Computed values

| Compound | Symmetry | Method | Calculated energy gap [eV] |
|---|---|---|---|
| LaSiGe | P6/mmm | HSE06 | 0.00 |